Simulation summary

We ran DFT-PBEsol on a (101) slab of Mg3Zr4 (~9 Å thick ({771} of the parent cubic lattice), outermost Mg replaced by Li) and found that its average nearest-neighbor distance ⟨d_NN⟩ is 2.947 Å, its thickness d from the bottommost to the topmost atom is 8.209 Å and its first-neighbor distance from a substitutional site to the film's host atoms is 2.988 Å. When a Zr atom occupying an Y lattice site in YAuO [P4/nmm] (1 out of 8) is calculated with DFT-HSE06, the calculated electronic gap between occupied and empty levels is 0.000 eV. When LaPtGa2Al(100) [Imm2] (4.3 Å slab) is calculated with r²SCAN+SOC, the vacuum work function is 3.98 eV. When Ba substituting for K (12-fold site) in K3ScV2O8 [P-3m1] (11.1% Ba) is calculated with DFT-r2SCAN, the unit cell dimension a is 5.739 Å, the cell parameter along the c axis is 7.378 Å, the avg. dopant–NN distance (12 neighbors) is 3.058 Å and the change in cell volume per atom is -1.144 %. We ran r²SCAN+rVV10+SOC on Ta2WC3 [I4/mmm] (remark: doubtful: it includes the strain energy of another functional's geometry) and found that its ΔE_f is -0.40 eV/atom. We ran DFT-HSE06 on an Ag atom occupying a Ca lattice site in CaMgVO4F [C2/c] (1 out of 4) and found that its calculated widest band gap in the vicinity of the Fermi level is 2.803 eV, its calculated electronic gap between occupied and empty levels is 2.237 eV, its total spin moment m_s of the cell is 1 μ_B and its max. atomic spin moment m_s is 0.533 μ_B. We ran DFT-HSE06 on Mn4OsGe [Cmmm] and found that its calculated E_gap is 0.00 eV. When ordered Cd0.2Hg0.4Mg0.4S0.8Se0.2 [Imm2] is calculated with r²SCAN+D3(BJ), the electronic DOS in a window of about ±0.4 eV centered on the Fermi energy is 0.193 states/eV per atom. We ran DFT-PBEsol on a W atom occupying a Ta lattice site in ordered Ta0.5Nb0.5Mo [P4/mmm] (1 out of 8) and found that its ΔE_sub is 0.21 eV. When Co4Ni3(0001) [P63/m] (7.9 Å slab) is calculated with MEAM (force field), the surface energy σ is 1.70 J/m^2. When CsScS2(11-20) [R3m] (9.6 Å slab) is calculated with PET-OMat-S (machine-learned potential), the surface energy σ is 0.31 J/m^2. We ran HSE12s on Y4ScCu5 [P4/mmm] and found that its calculated E_gap is 0.00 eV. We ran vdW-DF2 on the (110) surface of Ir2CoPt [P4mm] (3.8 Å film) and found that its electronic DOS in a window of about ±0.2 eV centered on the Fermi energy is 1.567 states/eV per atom, its spin polarization near the Fermi level is -19.24 % and its max. atomic spin moment m_s is 1.452 μ_B. We ran MACE-MPA-0 (machine-learned potential) on a neutral Ni vacancy (site 1 of 3) in Co5Pd4Ni3 [Cm] (36-atom simulation cell, with respect to the elemental phases) and found that its formation energy E_f is 1.58 eV. When Mn substituting for In in wurtzite InN [P63mc] (1 in 18) is calculated with TPSSh (remark: doubtful: the moment doesn't fit the electron count, so bands are partly filled on this k-mesh), the calculated widest band gap in the vicinity of the Fermi level is 0.339 eV, the calculated electronic gap between occupied and empty levels is 0.000 eV, the total spin moment m_s of the cell is 3.75 μ_B and the max. atomic spin moment m_s is 3.621 μ_B. Measurements on undoped InN (wurtzite, P63mc) find a band gap of 0.7 eV (298 K, approximate). When a (0001) film of TaCo2Ni (about 12 Å thick (on the ordered crystal's own axes)) is calculated with DFT-r2SCAN, the total magnetic moment per atom is 0.28 μ_B/atom.